DFT results

formula; symmetry; system; method; remark; result
m-HfO2; -; V(O), on the O site with 3 Hf neighbours at a mean 2.08 Å, net spin 1 μB at charge +1 and 0 μB at charge 0, in a metastable form at charge 0; r²SCAN; "the host also self-traps holes; such values missed their lab check"; spectral width of the emission at T = 0 K (h⁺ capture, initial q = 0) 0.47 eV
beta-Si3N4; P63/m; Pt(Si), net spin 0 μB at charge 0 and 1 μB at charge -1; r²SCAN; "a lower electronic state was found; such values missed their lab check"; "emission bandwidth at 0 K for electron capture by a center of charge 0 0.43 eV; spectral width of the emission at T = 0 K (h⁺ capture, initial q = -1) 0.43 eV"
diamond cubic Si; -; Co(Si), net spin 2 μB at charge -1 and 3 μB at charge -2; r²SCAN; "one charge would lose its carrier to a band; such values missed their lab check"; spectral width of the emission at T = 0 K (h⁺ capture, initial q = -2) 0.09 eV
4H-SiC; P63mc; Mo(Si), on the quasi-cubic site of Si, net spin 1 μB at charge +1 and 2 μB at charge 0; HISS; such values missed their lab check; "emission bandwidth at 0 K for electron capture by a center of charge +1 0.42 eV; spectral width of the emission at T = 0 K (h⁺ capture, initial q = 0) 0.42 eV"
wurtzite GaN; -; (Mn(Ga)–V(Ga)) defect complex, net spin 2 μB at charge -1 and 3 μB at charge -2; HSE; "the spin is unsure; may be a broken-symmetry spin state; such values missed their lab check"; emission bandwidth at 0 K for electron capture by a center of charge -1 0.42 eV